DFT results

| Crystal | Space group | System | Theory | Remark | Defect formation energy [eV] |
|---|---|---|---|---|---|
| La2AgAu3Sn4 | P-4m2 | neutral Au-on-La antisite, 30-atom cell, from the pure elements | DFT (r2SCAN) | - | 3.97 |
| Pb6S2SeTe3 | C2 | neutral Te vacancy (site 1 of 3), 36-atom cell, from the pure elements | DFT (r2SCAN) | - | 2.20 |
| HfNbSn2S8 | - | neutral S vacancy (site 5 of 8) in a sheet, 36-atom cell, from the pure elements | hybrid DFT (HSE06) | doubtful: it includes the strain energy of another functional's geometry | 1.94 |
| gold tin antimonide AuSnSb2 | No. 122 | neutral interstitial O atom, 32-atom supercell, elemental reference states | SevenNet-l3i5 (machine-learned potential) | - | -1.51 |